Simulation summary

The (001) surface plane of monoclinic Na₂Be₂O₃ (P2₁/c, monoclinic) (12.3 Å film) was studied in PBEsol+D3(BJ), where its conduction band minimum below the vacuum level equals 1.55 eV.